Computed values

According to AM05, BaNbBiO6 (P312) has a volume of 17.0 Å³/atom.
According to DFT-HSE06, NiAg3 (C2/m) (remark: doubtful) has a volume of 16.5 Å³/atom.
At the HISS level, Cd4Zn3S5Te2 (R3m) (+0.5% biaxial strain in the (0001) plane) shows a volume of 25.3 Å³/atom.
At the DFT-HSE06 level, RhCu2 (Fd-3m) shows a volume of 12.6 Å³/atom.
At the r2SCAN+D3(BJ) level, In2Te2BrI (Cm) shows a volume of 37.9 Å³/atom.
At the rSCAN level, IrC (P6_3/mmc) shows a volume of 10.2 Å³/atom.
At the PBEsol+D3 level, SnCl3 (C2/m) shows a volume of 29.3 Å³/atom.
According to WC, CaYC4 (Cmmm) has a volume of 14.1 Å³/atom.